Compound, Space group, Theory, Result, observed
HfLaAsS2, Pnma, r2SCAN+rVV10, volume per atom 22 Å³/atom, -
AlBeCsTe2Se, C2221, r2SCAN+rVV10, ΔH_f -0.9 eV per atom, -
Ge, P6122, r2SCAN+rVV10, density ρ 4.95 g/cc; formation energy with respect to competing phases 60 meV per atom; cohesive energy 4.00 eV per atom, "Ge (Fd-3m): cohesive energy = 3.87 eV per atom (bulk 3D crystal); Ge (diamond cubic, Fd-3m): density = 5.36 g/cm³"
AlSiCN, P3m1, r2SCAN, density ρ 3.24 g/cc; formation energy with respect to competing phases 31 meV per atom; cohesive energy 6.10 eV per atom, -